Computed values

4H-carborundum (space group #186), under -1% of biaxial strain in the (0001) plane; DFT (PBE); theoretical largest eigenvalue gap in the neighborhood of the Fermi level: 2.147 eV; theoretical E$_{gap}$ (HOMO-LUMO): 2.147 eV [measured: SiC (4H, P63mc): band gap 3.28 eV (p-type)]
MnP-type NiSi (space group Pnma), (100) surface, 10.2 Å film; DFT (PBEsol); electron work function: 4.89 eV [measured: NiSi (Pnma): work function 4.82 eV]
CrO$_{6}$Ru$_{2}$, two-dimensional crystal; DFT (PBE); E$_{f}$: -1.05 eV/atom
cubic strontium difluoride(111) surface (space group #225), 16.9 Å film; HSE06@PBE; valence band maximum below the vacuum level: 9.49 eV [measured: SrF2 (Fm-3m): ionisation energy 10.96 eV (printed as work function, counted from valence band top)]
TaGe2 (space group P6222); DFT (PBEsol); near-Fermi-level density of states (DOS, window half-width ≈ 0.2 eV): 0.368 states/eV per atom
Pd2Si (space group P-62m), Bi substituting for Si (site 2 of 2), 16.7% Bi; DFT (PBEsol); lattice constant a: 6.759 Å; c: 3.348 Å; average bond length at the dopant site (9 nearest neighbors): 2.686 Å; volumetric strain based on volume per atom: 6.010 %
rubidium hexabromoantimonate(IV) (Rb$_{2}$SbBr$_{6}$) (space group #225); RPBE (remark: doubtful); near-Fermi-level density of states (DOS, window half-width ≈ 0.4 eV): 0.237 states/eV per atom
CeNa$_{2}$Se$_{4}$Y(010) surface (space group #12), 4.2 Å film; DFT (PBEsol); conduction band minimum below the vacuum level: 3.15 eV